DFT results

We ran r²SCAN on ScTi2P (space group Cmcm) and found that its avg. Bader vol. (Sc) is 12.4 Å3, its avg. Bader vol. (Ti) is 16.4 Å3 and its avg. Bader vol. (P) is 23.2 Å3.
We ran r²SCAN+rVV10 shifted to the HSE06 gap on Zn2InF8 (space group P-1) and found that its n (λ = 589 nm, E at 22° to a) is 1.52, its RI at 589 nm (vibration direction 43° from b) is 1.50 and its principal index of refraction at λ = 589 nm with vibration direction 29° from c is 2.25.
We ran r²SCAN on trigonal Pd<sub>3</sub>MgY<sub>2</sub> (space group P-3m1) and found that its formation enthalpy is -0.8 eV per atom.
When triclinic KRbSiOSeS (space group P-1) is calculated with r²SCAN+rVV10, the 4p orbital population per Rb atom (occupied states) is 6.0, the occupied Rb 4p band center relative to the valence band maximum is -10.03 eV, the 3p orbital population per K atom (occupied states) is 6.0, the occupied K 3p band center relative to the valence band maximum is -13.05 eV, the 3p orbital population per Si atom (occupied states) is 1.5 and the occupied Si 3p band center relative to the valence band maximum is -5.23 eV.